GaB3N3P [P3m1, no. 156] by DFT (PBEsol) → bulk modulus 235 GPa
Sr2AgBi [Fm-3m] by MACE-MPA-0 (machine-learned potential) → bulk modulus 24 GPa
RbLiZnO2 [C2/m, no. 12] by DFT (PBEsol) → bulk modulus 61 GPa
CsK2I3 [I4/mmm] by PET-OMat-S (machine-learned potential) → bulk modulus 9 GPa
BiAl3O6 [C2] by SevenNet-0 (machine-learned potential) → bulk modulus 69 GPa
ordered Hf0.5Zr1.5MoSi2 [Amm2, no. 38] by PET-MAD-S 1.6 (machine-learned potential) → bulk modulus 160 GPa
Ta5Nb2Co6 [R-3m] by DFT (PBEsol) → bulk modulus 245 GPa
SrMg2H6 [P-31m] by PET-OMat-S+D3(BJ) (machine-learned potential) → bulk modulus 38 GPa